[Zn(C3H2O4)2(H2O)]2- (solvent: water), trigonal bipyramidal, singlet, ligand bound by 4 carboxyl O; ligand, in any protonation state: malonate by B3LYP-D4/C-PCM with no outer waters → shortest bond length from Zn to the ligand's carboxyl O 2.019 Å, longest bond length from Zn to the ligand's carboxyl O 2.060 Å, bond length from Zn to water 2.115 Å